crystal	space group	theory	mean atomic volume [Å^3/atom]
RbLuZnS3	Cmcm	r2SCAN+rVV10	24.3
KCoScF6	P312	r2SCAN+U	16.1